First-principles data

[r2SCANh] PdGe11O24 (No. 15): density = 6.51 g/cm³
[DFT-PBEsol] CsLaSi2Te2O12 (P-3): density = 5.02 g/cm³, energy above competing phases = 11 meV/atom
[DFT-r2SCAN] pyrochlore Zr2Sm2O7: density = 6.60 g/cm³, energy above competing phases = -1 meV/atom [measured: density 6490 kg/m³, or 6.49 g/cm³]
[r2SCAN+rVV10] Ge11MoTe8Se4 (No. 156): density = 6.15 g/cm³, energy above competing phases = 152 meV/atom, cohesive energy = 3.42 eV/atom, states at Fermi level = 0.27 per eV per atom
[r2SCAN+rVV10] Ta10Te5Se13 (Cmc21): density = 9.15 g/cm³, energy above competing phases = 20 meV/atom, cohesive energy = 5.45 eV/atom, states at Fermi level = 0.32 per eV per atom
[r2SCAN+rVV10] TaLi3Te4 (No. 121): density = 4.69 g/cm³, cohesive energy = 3.60 eV/atom
[DFT-r2SCAN] TiHf2 (No. 194): density = 10.92 g/cm³, energy above competing phases = 19 meV/atom, cohesive energy = 5.83 eV/atom, states at Fermi level = 0.68 per eV per atom
[r2SCAN+rVV10] In3SbAs2 (No. 36): density = 5.66 g/cm³, energy above competing phases = 16 meV/atom, cohesive energy = 3.10 eV/atom
[r2SCAN+rVV10] Ta2Te3S (No. 164): density = 8.40 g/cm³, energy above competing phases = 71 meV/atom, cohesive energy = 5.11 eV/atom, states at Fermi level = 0.42 per eV per atom
[DFT-r2SCAN] CaSrO2 (No. 123): density = 4.26 g/cm³, energy above competing phases = 55 meV/atom, cohesive energy = 5.43 eV/atom
[DFT-r2SCAN] Ta2La2O7Br2 (No. 12): density = 6.96 g/cm³, cohesive energy = 6.72 eV/atom
[DFT-r2SCAN] Sc3HfP4 (Cmmm): density = 4.92 g/cm³, energy above competing phases = -1 meV/atom, cohesive energy = 5.66 eV/atom, states at Fermi level = 0.20 per eV per atom
[DFT-r2SCAN] V7BiSr12O32 (No. 1): density = 4.71 g/cm³, energy above competing phases = 22 meV/atom, cohesive energy = 5.81 eV/atom
[DFT-r2SCAN] SnGeO3 (R-3): density = 5.15 g/cm³, energy above competing phases = 1 meV/atom, cohesive energy = 4.80 eV/atom
[DFT-r2SCAN] Ca5Mo2Re6O32 (P-1): density = 4.05 g/cm³, energy above competing phases = 35 meV/atom, cohesive energy = 5.79 eV/atom
[DFT-r2SCAN] rhombohedral UCaO4: density = 7.44 g/cm³, energy above competing phases = -122 meV/atom, cohesive energy = 6.63 eV/atom [measured: density 7.45 g/cm³]
[DFT-r2SCAN] TiZrScAgTe6 (No. 1): density = 5.51 g/cm³, energy above competing phases = 54 meV/atom, cohesive energy = 3.97 eV/atom, states at Fermi level = 0.05 per eV per atom
[r2SCAN+U] Mn4Sb2O9 (No. 2): density = 5.64 g/cm³, energy above competing phases = 5 meV/atom
[DFT-r2SCAN] Nb14Pd7Mo8Se8S32 (R3m): density = 5.75 g/cm³, energy above competing phases = 60 meV/atom, cohesive energy = 5.01 eV/atom, states at Fermi level = 0.22 per eV per atom
[DFT-r2SCAN] Au5Cu3Pt6PdRu6 (No. 8): density = 16.32 g/cm³, states at Fermi level = 0.68 per eV per atom
[DFT-r2SCAN] Zr9Sn4C6 (R-3m): density = 7.08 g/cm³, energy above competing phases = 27 meV/atom, cohesive energy = 6.66 eV/atom, states at Fermi level = 0.27 per eV per atom
[DFT-r2SCAN] Sn4InMg2Cu9Te16 (No. 81): density = 5.71 g/cm³, energy above competing phases = 24 meV/atom, cohesive energy = 3.11 eV/atom, states at Fermi level = 0.07 per eV per atom
[HSEsol] Mg30CuBSe32 (No. 215): density = 3.42 g/cm³, energy above competing phases = 56 meV/atom
[r2SCAN+rVV10] KGaGeSe4 (I-4): density = 3.98 g/cm³, cohesive energy = 3.41 eV/atom [measured: KGaGeSe4 (monoclinic): density 4.136 g/cm³ (from X-ray cell)]